Computed values

1. monoclinic InO6Rb3Tl2 (space group C2/m): DSH theoretical minimum vertical band gap 3.559 eV
2. tetragonal FrNbS4Tl2 (space group I-42m), uniaxial strain ε = +1.6% along [110]: r²SCANh theoretical minimum vertical band gap 3.397 eV
3. monoclinic Al2As4Ba2Sr (space group C2/m), in the Ba2CaAl2As4 lattice: HSE theoretical minimum vertical band gap 0.817 eV
4. γ-silicon nitride (space group Fd-3m), (111) in-plane biaxial strain of +3%: WC theoretical minimum vertical band gap 2.597 eV [lab value: unstrained Si3N4 (c (cubic), Fd-3m): band gap 4.8 eV]
5. orthorhombic Cu2SnTe3 (space group Imm2), (010) in-plane biaxial strain of +2%: HSE12s (remark: doubtful) theoretical minimum vertical band gap 0.355 eV
6. orthorhombic BaGa2Se2Te2 (space group Cccm): HISS theoretical minimum vertical band gap 2.248 eV, hole eff. mass (directional harmonic avg.) 0.619 m_0, shear modulus (VRH average) 15.50 GPa, isotropic Young's modulus in the Voigt–Reuss–Hill (VRH) scheme 38.98 GPa, Poisson's ratio (Voigt–Reuss–Hill average) 0.257, polycrystalline longitudinal elastic wave velocity vl 3.077 km s⁻¹
7. hexagonal ordered Mg0.75Zn0.25O (space group P-6m2), (0001) in-plane biaxial strain of +0.75%: HSE theoretical minimum vertical band gap 4.390 eV
8. rhombohedral F6SnSr (space group R-3m): r²SCAN0 theoretical minimum vertical band gap 8.589 eV
9. Pb4SnSTe4 (space group R-3m): HSE theoretical minimum vertical band gap 0.699 eV
10. tetragonal Cs2I4Se (space group I4/mmm), (001) in-plane biaxial strain of -1.2%: HSE theoretical minimum vertical band gap 2.612 eV, E(ε) − E(0) 0.533 meV per atom, half-trace of the in-plane stress tensor (compression negative) -0.129 GPa
11. Li2AgBiBr6 (space group R3), on the lattice of Li2AgBiCl6: r²SCAN+D3(BJ) theoretical minimum vertical band gap 3.088 eV
12. orthorhombic ordered Al0.5In0.25Ga0.25N (space group Amm2): HSE theoretical minimum vertical band gap 2.918 eV
13. monoclinic Ga3Se2Te (space group Cm), +1% biaxial strain in (001), no Poisson relaxation: r²SCAN+D3(BJ) theoretical minimum vertical band gap 1.160 eV
14. HfSeH2 (space group R3m), -2.25% biaxial strain in the (0001) plane, other dimensions held: HSE theoretical minimum vertical band gap 1.248 eV, E(ε) − E(0) 12.43 meV per atom, half-trace of the in-plane stress tensor (compression negative) -7.805 GPa
15. cubic O4SnTe (space group P2_13): HSE theoretical minimum vertical band gap 3.212 eV, hole eff. mass (directional harmonic avg.) 2.147 m_0
16. trigonal strontium arsenide (space group P-3m1): B3PW91 theoretical minimum vertical band gap 1.761 eV